First-principles data

V6CrRu5 (Immm) by LDA (remark: doubtful: it includes the strain energy of another functional's geometry) → formation energy -0.23 eV per atom
La2PTe (#160), (11-20) facet, 8.5 Å thick layer by r2SCAN → mean distance to the nearest neighbour 2.911 Å, distance between the film's outermost nuclei 6.739 Å, shortest distance between two atoms 2.800 Å
Mg3Se2Te (#9), (010) facet, 19.4 Å thick layer by HISS → electron affinity 3.20 eV
La4YSn3 (#140), (101) facet, 11.1 Å thick layer by WC (remark: doubtful: it includes the strain energy of another functional's geometry) → surface energy 1.03 J/m²
MgZn2O3 (#20), (110) facet, 12.9 Å thick layer by HISS → ionization energy 7.63 eV
Zn7S5Se2 (#44), point defect Vac_S^{×} (site 1 of 3), 28-atom simulation cell by PBEsol → computed widest gap near the Fermi level 1.606 eV, computed gap between filled and empty levels 1.606 eV
CoCrAs2 (Pmn21), (100) surface, 10.4 Å film by HSE06 → computed band gap 0.00 eV
Ti2IrGe2 (C2/m), Zn substituting for Ge (4-fold site), 1 in 12 by optB88-vdW (remark: doubtful: it includes the strain energy of another functional's geometry) → substitution energy 0.06 eV
alpha-Si3N4, point defect Mn_Si (site 1 of 2), substituted fraction x = 1/24 by r2SCAN+rVV10 → net spin moment of the cell 3 μB, largest spin moment on one atom 2.348 μB
YCuP (#109), point defect Lu_Y, substituted fraction x = 1/10 by r2SCAN → lattice constant a 3.916 Å, lattice constant c 13.64 Å, mean distance from the doped site to its 12 nearest neighbours 2.976 Å, change in volume per atom -0.539 %
Mg3La3AuIn2 (#189), (10-10) facet, 13.3 Å thick layer by BLYP → density of states within about 0.2 eV of the Fermi level 1.109 states/eV per atom
In3Ga3As4Sb2 (Pm), Se substituting for As (site 4 of 4), 1 in 8 by r2SCAN-L (remark: doubtful) → substitution energy 0.01 eV
Ba4SrAu (#11) by r2SCAN+D3(BJ)-ATM → formation energy -0.22 eV per atom
TiPdGe (#157), point defect Ru_Ti, substituted fraction x = 1/9 by HSE06 → substitution energy 1.84 eV
RbLiTeCl6 (#149), point defect Vac_Cl^{×}, 27-atom simulation cell by r2SCAN+D4 → computed widest gap near the Fermi level 1.098 eV, computed gap between filled and empty levels 1.098 eV
Sb2Se (#164), point defect B_i^{×}, 36-atom simulation cell by LDA → computed gap between filled and empty levels 0.000 eV
TaNi5 (#65), point defect Hf_Ta, substituted fraction x = 1/6 by r2SCAN → lattice constant a 3.604 Å, lattice constant b 10.62 Å, lattice constant c 3.621 Å, mean distance from the doped site to its 12 nearest neighbours 2.582 Å, change in volume per atom 0.558 %
Pd6NiCu (C2/m), neutral Pd-on-Cu antisite, 32-atom cell by HSE06 → density of states within about 0.4 eV of the Fermi level 0.501 states/eV per atom, spin polarisation near the Fermi level -51.98 %, net spin moment of the cell 12.79 μB, largest spin moment on one atom 1.571 μB
La8Ir5Ni (I-4), neutral Ir vacancy (site 1 of 2), 28-atom cell by r2SCAN → density of states within about 0.4 eV of the Fermi level 0.616 states/eV per atom
Ag4CuIn (#38), (010) facet, 8.8 Å thick layer by PBEsol → surface energy 0.98 J/m²
AgAu3O6 (#1) by SevenNet-l3i5 (machine-learned potential) → shear modulus (Hill average) 31.60 GPa, Young's modulus (Hill average) 81.83 GPa, highest zone-centre vibration of the computed cell 575.4 cm⁻¹, energy of mixing from Ag2O3 and Au2O3 in the Fdd2 structure -19.97 meV/atom, Poisson's ratio (Hill average) 0.295, longitudinal speed of sound in a polycrystal 3.389 km/s
YAgS2, (001)-oriented film, thickness ≈ 12 Å, indices referred to the ordered cell by r2SCAN → ionization energy 5.64 eV
Mo2NiAl5 (#123), point defect Ni_Al^{×} (next to 8 Al and 4 Mo), 32-atom cell, chemical potentials of the pure elements by HSE06 (remark: doubtful: it includes the strain energy of another functional's geometry) → formation energy 1.52 eV
Pd6Ge2Sb (#189), (10-10) facet, 6.2 Å thick layer by PBEsol → surface energy 1.53 J/m²